Simulation summary

Li4Ni3Sn3Sb2O16 (Cm, #8) by r²SCAN+U (remark: with a gain too small to trust) => angle from collinear of the spiral's nearest spins that turn 23 °